Calculated properties

Q: What does DFT (r2SCAN) give for Y₂CuGe₆ [Amm2] (+1% uniaxial strain along [010])?
A: The longest center-to-vertex distance in the Ge coordination polyhedron is 2.525 Å and the average lateral strain is -0.218 %.